DFT results

The neutral W vacancy in WPt₆Ag in No. 123 (32-atom supercell, referenced to the pure elements) was studied in HSE06 (remark: doubtful: it includes the strain energy of another functional's geometry), where its formation energy equals 2.35 eV.